Calculated properties

Task: estimate the r2SCAN result for InAlO3 [R3c] (-3% biaxial strain in the (10-10) plane, other dimensions held).
Answer: nearest-neighbor distance averaged over all atoms 1.892 Å, shortest center-to-vertex distance in the In coordination polyhedron 2.060 Å and distance from In to its farthest first-shell neighbor 2.300 Å

Task: estimate the r2SCAN result for CaCdCu4O6 [Pmm2] (+1% biaxial strain in the (001) plane, other dimensions held).
Answer: nearest-neighbor distance averaged over all atoms 1.943 Å, shortest center-to-vertex distance in the O coordination polyhedron 1.869 Å and distance from O to its farthest first-shell neighbor 2.040 Å

Q: What does r2SCAN+D3(BJ) give for orthorhombic Si2C3 [No. 74] (lattice fixed to that of Ge2C3)?
A: The nearest-neighbor distance averaged over all atoms is 1.687 Å and the average distance from the Si site to its first coordination shell is 1.955 Å.

Task: estimate the HSE06 result for InAl3SbAs3 [P3m1] (+2% biaxial strain in the (0001) plane, other dimensions held).
Answer: nearest-neighbor distance averaged over all atoms 2.521 Å, shortest center-to-vertex distance in the In coordination polyhedron 2.629 Å and distance from In to its farthest first-shell neighbor 2.840 Å

Q: What does r2SCAN give for Zr2IrAu [Pmc21] (on the lattice of Zr2NiAu)?
A: The nearest-neighbor distance averaged over all atoms is 2.701 Å and the average of the 11 shortest interatomic distances from the Ir site is 2.898 Å.

Task: estimate the r2SCAN result for hexagonal La3TiSb5 [No. 193] (uniaxial [11-20] strain of -3%, laterally clamped).
Answer: nearest-neighbor distance averaged over all atoms 3.017 Å, shortest center-to-vertex distance in the Sb coordination polyhedron 2.822 Å and distance from Sb to its farthest first-shell neighbor 3.551 Å

Q: What does PBEsol give for Ga2SbP3 [P3m1] (on the lattice of Ga2AlP3)?
A: The nearest-neighbor distance averaged over all atoms is 2.328 Å and the average of the 4 shortest interatomic distances from the Sb site is 2.563 Å.

Task: estimate the PBEsol result for monoclinic Fe9Ge [No. 12] (uniaxial [001] strain of +2.4%, laterally clamped).
Answer: nearest-neighbor distance averaged over all atoms 2.424 Å, shortest center-to-vertex distance in the Fe coordination polyhedron 2.412 Å and distance from Fe to its farthest first-shell neighbor 2.931 Å

Task: estimate the r2SCAN+rVV10 result for monoclinic HfVSeTe3 [No. 6] (lattice fixed to that of HfNbSeTe3).
Answer: nearest-neighbor distance averaged over all atoms 2.686 Å and average of the 6 shortest interatomic distances from the V site 2.731 Å

Task: estimate the r2SCAN result for orthorhombic SrBa3Ti4O12 [No. 38] (lattice fixed to that of SrPb3Ti4O12).
Answer: nearest-neighbor distance averaged over all atoms 2.069 Å and average distance from the Ba site to its first coordination shell 2.770 Å

Q: What does r2SCAN give for tetragonal WPd2Pt [No. 139] (+4.5% (001) biaxial strain, out-of-plane dimension fixed)?
A: The nearest-neighbor distance averaged over all atoms is 2.837 Å, the shortest center-to-vertex distance in the Pt coordination polyhedron is 2.837 Å and the distance from Pt to its farthest first-shell neighbor is 2.858 Å.

Task: estimate the HSE06 result for Sr2SnO4 [P42/ncm] (+1% uniaxial strain along [001], other dimensions held).
Answer: nearest-neighbor distance averaged over all atoms 2.167 Å, shortest center-to-vertex distance in the Sn coordination polyhedron 2.045 Å and distance from Sn to its farthest first-shell neighbor 2.070 Å

Task: estimate the r2SCAN+rVV10 result for monoclinic GePtS3Se [No. 6] (lattice fixed to that of ZrPtS3Se).
Answer: nearest-neighbor distance averaged over all atoms 2.391 Å and average of the 8 shortest interatomic distances from the Ge site 2.714 Å

Task: estimate the HSE06 result for tetragonal Ca2GaNbO6 [No. 87] (lattice fixed to that of Sr2GaNbO6).
Answer: nearest-neighbor distance averaged over all atoms 2.088 Å and average of the 12 shortest interatomic distances from the Ca site 2.797 Å

Q: What does r2SCAN give for rhombohedral Y4Ag2ZnGa [No. 166] ([1-100], [11-20] shear strain component = +2.25%)?
A: The nearest-neighbor distance averaged over all atoms is 3.078 Å, the shortest center-to-vertex distance in the Zn coordination polyhedron is 3.092 Å and the distance from Zn to its farthest first-shell neighbor is 3.148 Å.

Task: estimate the r2SCAN+rVV10 result for trigonal VHf3S4Te4 [No. 156] ([11-20], [0001] shear strain component = +1.2%) (remark: doubtful: the cells may differ in a second way, such as a distortion that only some of them made, so their differences needn't come from the stated change).
Answer: nearest-neighbor distance averaged over all atoms 2.639 Å